DFT results

At the r2SCAN meta-GGA level, Cu2AuInS4 (No. 121) shows a mean on-site interatomic force constant (IFC) for Cu of 88 N/m, a mean on-site interatomic force constant (IFC) for Au of 61 N/m, a mean on-site interatomic force constant (IFC) for In of 137 N/m and a mean on-site interatomic force constant (IFC) for S of 134 N/m.
At the r²SCAN with spin–orbit coupling level, conduction electrons in CsAuS (No. 63) shows a maximum PF/τ at 300 K of 5.4 ×10¹⁰ W/(m K² s), a maximum PF/τ at 600 K of 20 ×10¹⁰ W/(m K² s) and a maximum PF/τ at 900 K of 40 ×10¹⁰ W/(m K² s).